Calculated properties

## (001)Si/SiO2 structure (model no. 2), regular Si-Si bond with added H and Cl (charge 0; 1.0 Å into the Si from the interface; nearest its centre are Si at 1.2 Å, O at 1.4 Å and O at 1.5 Å) in a stack
PBEsol on HSE06 geometries results
remark: atoms' shifts narrowly missed their lab check; one small model of the interface
initial-state Si 2p binding energy shift due to the defect, for a single atom 1.2 Å from the defect centre: 0.62 eV
initial-state O 1s binding energy shift due to the defect, for a single atom 1.4 Å from the defect centre: 0.04 eV
initial-state O 1s binding energy shift due to the defect, for a single atom 1.5 Å from the defect centre: 0.33 eV
initial-state Si 2p binding energy shift due to the defect, for a single atom 2.7 Å from the defect centre: -0.30 eV
initial-state Si 2p binding energy shift due to the defect, for a single atom 2.9 Å from the defect centre: 0.23 eV
initial-state ΔBE(Si 2p) due to the defect (single atom, lower ΔBE of 2 site types 3.0 Å from defect center): -0.01 eV